DFT results

crystal	space group	theory	formation energy [eV per atom]
Pt4ZrMg3	P4/mmm	r2SCAN	-0.94